According to r2SCAN+rVV10, Am1 Ba2 Ga1 Se5 (space group P1̄) has a net moment of 0.67 μB/atom.
According to r2SCAN+U, Co1 F6 Sb1 Tl1 (space group P3) has a net moment of 0.33 μB/atom.